α-cristobalite SiO2(101) slab with single (Q3) silanols at a coverage of 4.9 nm⁻², C atom (in C4H13N2O3Si; bonded to 3 H and N; one of 4 alike) of the adsorbed product of the step O-SiH(NMe2)2* + O3 → O-Si(NMe2)2(OOOH)* (earlier: SiH(NMe2)3 binds at O-H and loses NMe2 as HNMe2), coverage 0.61 per nm²
functional: r2SCAN+rVV10
remark: the product may have lower forms
bond distance R(C–H): 1.09 Å
bond distance R(C–N): 1.47 Å
z − z(top heavy atom of the adsorbate-free surface): 1.7 Å

clean TiN(100), C atom (in C3H8N; bonded to 2 H, N and C) of the adsorbed product of the step Zr(NEtMe)4 → Zr(NEtMe)3* + NEtMe*, coverage 0.86 per nm²
functional: r2SCAN+rVV10
remark: the product may have lower forms
bond distance R(C–H): 1.10 Å
bond distance R(C–N): 1.44 Å
bond length d(C-C): 1.53 Å
z − z(top heavy atom of the adsorbate-free surface): 2.8 Å

Si(100)-(2×1) with the dangling bond of every dimer atom saturated by one H, C atom (in C5H5Mn; bonded to H, 2 C and Mn; one of 5 alike) of the adsorbed product of the step Si-H* + MnCp2 → Si-Mn(C5H5)* + CpH, coverage 0.85 per nm²
functional: r2SCAN+rVV10
remark: the product may have lower forms
bond distance R(C–H): 1.08 Å
bond length d(C-C): 1.42 Å
bond distance R(C–Mn): 2.31 Å
z − z(top heavy atom of the adsorbate-free surface): 3.9 Å

clean (001)-oriented monoclinic HfO2 surface, C atom (bonded to 3 H and Si, and to Hf of the surface) of intact adsorbed SiMe3(NHSiMe3), coverage 0.95 per nm²
functional: r2SCAN+rVV10
remark: the surface is metastable, as it has a lower form; at best metastable, as a reacted form is lower; a bond of the surface opens
bond distance R(C–H): 1.10 Å
bond distance R(C–Si): 1.93 Å
carbon–hafnium bond distance to the surface: 2.55 Å
z − z(top heavy atom of the adsorbate-free surface): 1.1 Å